Crystal; Space group; Case; Method; Average volume per atom [Å³ per atom]
trigonal CdAl₂SnO₆; P3̄m1; under biaxial strain of -1.5% in the (0001) plane; rev-vdW-DF2; 12